First-principles data

Formula	Space group	Method	Result
Sn2PoS6	No. 162	r2SCAN shifted to the HSE06 gap with spin–orbit coupling	calculated absorption onset relative to the band gap 0.14 eV; threshold energy for direct absorption of 10 per micrometer 2.11 eV; direct-transition absorption coefficient α(589 nm) 9.4 per μm; maximum theoretical PV efficiency for a 0.5-micrometer-thick absorber (direct absorption only) 25.4 %
TiW(PO4)3	No. 161	r2SCAN+U	antiferromagnetic ordering temperature 1.6 K; mean-field estimate of the ordering temperature 2.2 K; TCW -2.2 K; energy span of the magnon dispersion 1.1 meV; speed of the fastest magnons 0.62 km s⁻¹
CsZnAlAs2	No. 67	r2SCAN+rVV10	11 component of the elastic stiffness tensor in Voigt notation 46.4 GPa; 12 component of the elastic stiffness tensor in Voigt notation 13.0 GPa; 13 component of the elastic stiffness tensor in Voigt notation 12.4 GPa; 22 component of the elastic stiffness tensor in Voigt notation 37.9 GPa; 23 component of the elastic stiffness tensor in Voigt notation 17.1 GPa; 33 component of the elastic stiffness tensor in Voigt notation 56.9 GPa
Na3LiSe2	P-4m2	r2SCAN with spin–orbit coupling	r²SCAN bandgap including SOC 2.77 eV
Ba2TiMoO6	No. 139	r2SCAN+U	bulk-to-shear modulus ratio 1.89; speed of sound (longitudinal) 6.81 km s⁻¹; S-wave velocity VS 3.79 km s⁻¹; average sound velocity 4.22 km s⁻¹; θD 532 K; glass limit of κ_lat 1.4 W/m·K
BaAgAu2In	No. 119	DFT (r2SCAN)	calculated energy gap 0.0 eV
KAgSrCl4	No. 11	r2SCAN+rVV10 shifted to the HSE06 gap	threshold energy for direct absorption of 1 per micrometer 4.98 eV; calculated absorption onset relative to the band gap 0.30 eV; threshold energy for direct absorption of 10 per micrometer 6.21 eV; direct-transition absorption coefficient α(589 nm) 0.00 per μm; maximum theoretical PV efficiency for a 0.5-micrometer-thick absorber (direct absorption only) 0.0 %
CdNpMoO6	No. 102	hybrid DFT (HSE06)	calculated lowest direct bandgap 2.07 eV
BaNiGe3	No. 63	DFT (r2SCAN)	enthalpy of formation -0.4 eV/atom
CaRh2P2	P3221	DFT (r2SCAN)	bulk-to-shear modulus ratio 2.46; speed of sound (longitudinal) 5.89 km s⁻¹; S-wave velocity VS 3.02 km s⁻¹; average sound velocity 3.38 km s⁻¹; θD 387 K; glass limit of κ_lat 0.98 W/m·K
NaCrF4	No. 14	r2SCAN+U	electron mass parallel to the c-axis 0.86 m₀; b-axis electron effective mass 21 m₀
AgCO3	No. 15	DFT (r2SCAN)	cell volume per atom 12 Å^3/atom